1. O vacancy near the interface of monoclinic-phase HfO$_{2}$(001) on an amorphous SiO$_{2}$ layer, a-SiO$_{2}$ side, 1.9 Å from interface 2, site with 2 Si nearest neighbors: HISS (remark: one site in one model; a nearby site is lower; a lower state of another sort isn't counted; the same calculation in HSE06 missed its lab check) transition level above valence band of monoclinic HfO2 (+2/0) 3.13 eV